When an aluminum-on-zinc substitution (Al_Zn) in La₂ZnPtO₆ (space group C2/m) (1/4 substitution) is calculated with PBEsol (remark: doubtful: the moment doesn't fit the electron count, so bands are partly filled on this k-mesh), the calculated largest energy gap near the Fermi level is 1.230 eV and the calculated energy gap between occupied and unoccupied states is 0.000 eV.
When the neutral nitrogen self-interstitial (Nᵢ) in In₃Ga₅N₈ (space group Pm) (cell size N_atoms = 32) is calculated with r²SCAN, the calculated largest energy gap near the Fermi level is 0.470 eV and the calculated energy gap between occupied and unoccupied states is 0.470 eV.
When P substituting for Se (site 1 of 3) in Nb2Mo2S5Se3 (space group P1) (1 in 6) is calculated with HSE06+D3(BJ) (remark: doubtful: the cells may differ in a second way, such as a distortion that only some of them made, so their differences needn't come from the stated change), the substitutional energy is 1.48 eV.
We ran r²SCAN on an indium-on-silicon substitution (In_Si) in Cu₂ZnSiS₄ (space group Pc) (1/4 substitution) and found that its calculated largest energy gap near the Fermi level is 1.884 eV and its calculated energy gap between occupied and unoccupied states is 0.000 eV. When undoped Cu2ZnSiS4 (orthorhombic wurtz-stannite, Pmn21) is measured, the optical gap is 3.25 eV (optical band edge).
When the (100) facet of Ta₃WMo₂ (space group Cmmm) (4.6 Å thick) is calculated with HSEsol+SOC (remark: doubtful: it includes the strain energy of another functional's geometry), the surface energy γ is 3.13 J m⁻².
When TaNbC₂ (space group R3̄m) is calculated with WC, the DOS near EF (about ±0.4 eV) is 0.352 states/eV per atom.
When Pd₂Ag₇ (space group P3̄1m) is calculated with EAM (force field), the elastic tensor component C44 is 29.77 GPa, the ν_VRH is 0.357, the polycrystalline longitudinal sound velocity is 3.796 km/s, the shear sound speed (polycrystalline) is 1.791 km/s and the Debye temperature (elastic) is 235.9 K.
When an ultrathin sheet of H₂P₂ZrO₆ is calculated with HISS, the electron affinity is 1.28 eV.
When Sc₅As₄S (space group I4/m) is calculated with PBEsol, the DOS near EF (about ±0.2 eV) is 0.210 states/eV per atom, the G_Hill is 62.75 GPa, the VRH-averaged elastic modulus E is 154.5 GPa, the elastic tensor component C11 is 206.8 GPa, the elastic tensor component C12 is 50.10 GPa and the elastic tensor component C13 is 30.45 GPa.
When a cadmium-on-indium substitution (Cd_In) (site 1 of 3) in In₃GaP₂Sb₂ (space group Pm) (1/12 substitution) is calculated with r²SCAN, the DOS near EF (about ±0.4 eV) is 0.129 states/eV per atom.
We ran PBEsol on the (11-20) surface of Hf2CSe (space group P63/mmc) (5.1 Å film) and found that its calculated band-gap energy is 0.00 eV.
When a rhenium-on-manganese substitution (Re_Mn) in TiNbMnRu (space group P4mm) (1/8 substitution) is calculated with r2SCAN+rVV10, the substitutional energy is -0.49 eV.
When an antimony-on-arsenic substitution (Sb_As) in CdSnPAs (space group I2₁2₁2₁) (1/8 substitution) is calculated with vdW-DF2 (remark: doubtful: it includes the strain energy of another functional's geometry), the substitutional energy is 0.32 eV.
When FrK₃Cl₄ (space group Cmmm) is calculated with HSE06, the calculated largest energy gap near the Fermi level is 5.919 eV and the calculated energy gap between occupied and unoccupied states is 5.919 eV.
When the (112̄0) facet of Mg₂Pd₄AuBi (space group R3̄m) (9.1 Å thick) is calculated with HSE06 (remark: doubtful: it includes the strain energy of another functional's geometry), the surface energy γ is 0.88 J m⁻².
We ran r²SCAN on Zr₄ZnO₂ (space group P2₁/m) and found that its DOS near EF (about ±0.4 eV) is 0.466 states/eV per atom.